Calculations on the reaction Ir(CH2CHCH2)(CO)3(g) + 7/4 O2(g) → Ir(s) + CH2CCH2(g) + 3 CO2(g) + 1/2 H2O(g) with r2SCAN+rVV10//rev-vdW-DF2 (remark: this method missed its lab check, putting depositions too far uphill) yield an electronic reaction energy of -7.41 eV, a reaction free energy with each gas at 1 bar (200 °C) of -8.35 eV, a reaction free energy with each gas at 1 bar (300 °C) of -8.54 eV and a reaction free energy with each gas at 1 bar (400 °C) of -8.73 eV.